According to r2SCAN+rVV10, a neutral Ni vacancy (4-fold site) in CuNi5Te8 (I-4m2) (28-atom cell) has a mean density of states in a window of roughly ±0.4 eV centred on EF of 0.577 states/eV per atom.
According to HSE06, the (11-20) CdZn2S3 surface (R3m, rhombohedral) (5.8 Å slab) has a surface energy γ of 0.4 J/m².
According to B3LYP, In7AlSb8 (Amm2) has a theoretical largest gap near EF of 0.603 eV and a theoretical HOMO-LUMO energy gap ΔEHL of 0.603 eV.
According to BEEF-vdW, WPO4F (C2/c, monoclinic) has a mean density of states in a window of roughly ±0.4 eV centred on EF of 0.710 states/eV per atom.